wurtzite AlN alloyed with La at 33.3% of the cation sites, (0001) film at 0% biaxial strain, one quasi-random Al32La16N48 cell, single domain; r²SCAN+rVV10 (remark: not checked against measurements); e33 1.15 C m⁻²; e31 -0.80 C m⁻²; e15 -0.81 C m⁻²; e31,eff of a substrate-clamped thin film -1.29 C m⁻²
surface reaction CH3NCH_ads → CH3NC_ads + H_ads on single-crystal Ru(0001); harmonic transition-state theory on rev-vdW-DF2 (remark: this method missed its lab check on barriers); log10(kf/s⁻¹) at 200 °C 7.0; log10(kf/s⁻¹) at 300 °C 8.1; log10(kf/s⁻¹) at 400 °C 9.0; log10 of the reverse rate constant in s⁻¹ at 300 °C, per site at unit coverages 6.9
near-interfacial V_O defect containing 2 added H atoms, a-Al2O3 on a-In3GaZn2O8, 5.2 Å into the amorphous Al2O3 from interface 1; r²SCAN (remark: one site in one model; one charge is only metastable; the same calculation in HSE06 missed its lab check); +2/+1 CTL referenced to the VBM of amorphous In3GaZn2O8 4.32 eV; +2/0 CTL referenced to the VBM of amorphous In3GaZn2O8 2.50 eV
wurtzite beryllium oxide, Ge_Be, charge +2, no free-carrier scattering, 1e20 defects/cm³, averaged over directions; PBEsol (partly with r²SCAN force constants) + T-matrix and Boltzmann transport (remark: the same calculation in r2SCAN missed its lab check on dopants that give free carriers; the defect's scattering is probably a little low); lattice thermal conductivity reduction at 300 K 57 %; increase in thermal resistivity at 300 K 3.6 m K/kW
the reactant complex of the gas-phase abstraction Ru(EtCp)(dmpd) + H → Ru(CH3C(CH2)CHC(CH2)CH2)(EtCp) + H2, doublet; dmpd: 2,4-dimethylpentadienyl; ωB97X-D3(BJ); entropy change from the isolated reactants at 298 K and 1 bar -87.4 J/(mol K); additional inter-reactant Ru–H bond distance 1.59 Å; Ru–H Mayer BO (additional inter-reactant bond) 0.86; Σq_Hirshfeld (atoms of reactant 1) 0.10 e; net spin population on the first reactant fragment 0.96
germanium (space group Fd-3m) with a substitutional phosphorus concentration of 1.4×10²¹ atoms/cm³ (3.12 at.%), periodic array of neutral dopants, at the undoped r2SCAN lattice, conduction band edge taken at L; r²SCAN (remark: the same calculation in HSE06 missed its lab check); Δm*_opt/m*_opt due to SOC (rigid-band undoped host, same electron count) 0.0 %
Mo(110) with a terrace O coverage of 3.6 nm⁻², etch step *MoO + *O → MoO2(g) (the Mo is an adatom, and takes O from the terrace), 1.12 nm² cell; rev-vdW-DF2//r²SCAN+rVV10 (remark: not checked against measurements; the open-shell product is less sure); ΔE_rxn (to separated products) 6.11 eV; ΔE_des of the gaseous product 6.29 eV
amorphous SiO2 with 4.1 OH per nm², reaction O-[C4H12NSi]* + HfCpCl3 → O-Hf(C5H5)Cl2* + [C4H12NSi]Cl (HfCpCl3 = trichloro(cyclopentadienyl)hafnium) at a full inhibitor layer of bis(dimethylamino)dimethylsilane (bound by SiMe2(NMe2)2 + H* → SiC4H12N* + C2H7N; 2.1 per nm²), less one molecule per cell,, 1.45 nm² cell, gas at 10 Pa; transition-state theory on HSE06-D3(BJ)//r²SCAN+rVV10 (remark: not checked against measurements; one patch of a glass that a learned potential made; the reference layer relaxed to a lower form; the slab has a lower form; with estimated vibrations); log10 of the surface reaction rate constant relative to the adsorbed state, k in s⁻¹, T = 250 °C -5.4
cassiterite (tin dioxide), Ag_Sn, in its lowest form at each charge; r²SCAN (remark: not checked against measurements); relaxation volume at charge +1, Fermi level at the top of the valence band -3.0 Å3; relaxation volume for q = +1, EF at the CBM 5.6 Å3; ∂E^f/∂ε_biax, (001) plane, tensile ε > 0, q = +1, EF = VBM 69 meV/%; formation energy strain slope, uniaxial tension ∥ [100], q = +1, EF − E_VBM = 0 14 meV/%
hydrogenated amorphous silicon carbide (SiC:H) with 42% H (modelled as Si40C44H60), reaction Si-Si + NH3 → Si-NH2 + H-Si of one molecule with one Si-Si bond, at one 2.31 Å bond picked as typical, with the attacked Si bonded to 1 H, 2 C and 1 Si, and the leaving Si to 2 C and 2 Si at angles of 103°, 113° and 114° to the bond; r²SCAN on r²SCAN+rVV10 geometries (remark: not checked against measurements; the glass is a bond-switching model); energy of the unreacted molecule adjacent to the bond vs. the isolated molecule and guest-free glass 0.16 eV
perovskite CaTiO3 with 2 Ca replaced by La and 2 Ti by Ga in a supercell of 8 formula units, one quasi-random cell, stress-free, space group Pm, pseudocubic axes a ≤ b ≤ c; PBEsol on r²SCAN+rVV10 geometries (remark: not checked against measurements); average lanthanum Born charge along a 4.24 e; mean Born effective charge Z*bb of La 4.23 e; avg. La Born effective charge (BEC, cc component) 3.89 e; average calcium Born charge along a 2.44 e; mean Born effective charge Z*bb of Ca 2.51 e; avg. Ca Born effective charge (BEC, cc component) 2.61 e
Co2HfSi2 in I4/mmm; r²SCAN; cell length a 3.6992 Å; cell parameter along the c axis 9.5481 Å
free pair of neutral magnesium and potassium atoms, lowest electronic state found, head-on collision, by centre-of-mass energy; scalar-relativistic LDA (remark: not checked against measurements); internuclear separation at closest approach for E = 1 eV 2.495 Å; internuclear separation at closest approach for E = 3 eV 2.060 Å; internuclear separation at closest approach for E = 10 eV 1.569 Å; internuclear separation at closest approach for E = 30 eV 1.241 Å; internuclear separation at closest approach for E = 100 eV 0.897 Å; internuclear separation at closest approach for E = 300 eV 0.623 Å
a regular Si-Si bond with added F near the interface of SiO2 on Si(001), 0.2 Å into the amorphous SiO2 from interface 2; HISS (remark: one site in one model; the passivant doesn't stay bonded at the defect; the same calculation in HSE06 missed its lab check); (+1/-1) charge transition level above the Si VBM 0.89 eV
the reaction N(CH3)2* → CH3NCH2* + H* on Ni/Si-terminated NiSi(111); harmonic transition-state theory on r²SCAN+rVV10//rev-vdW-DF2 (remark: the same calculation in rev-vdW-DF2 missed its lab check on barriers); log10(kf/s⁻¹) at 200 °C 3.5; log10(kf/s⁻¹) at 300 °C 5.0; log10(kf/s⁻¹) at 400 °C 6.1; log10 of the reverse rate constant in s⁻¹ at 300 °C, per site at unit coverages -0.7
hexagonal La2O3 in P-3m1, Mn on La's site, net spin 1 μB at charge +3 and 2 μB at charge +2; r²SCAN (remark: the spin is unsure; may be a broken-symmetry spin state; one charge would lose its carrier to a band; the host also self-traps holes; from an extrapolated curve; such barriers missed their lab check, and real ones can be far lower); height of the crossing point above the initial-state minimum in the configuration coordinate diagram, hole capture at q = +2 0.18 eV; nonradiative hole capture barrier in the Marcus approximation, charge state +2 before capture 0.19 eV